Simulation summary

rhombohedral CsKClI (R3m, No. 160) by PBE -> cell parameter a 5.000 Å, cell parameter along the c axis 25.02 Å, mass per unit volume 3.074 g/cm³, average distance from each atom to its closest neighbor 3.447 Å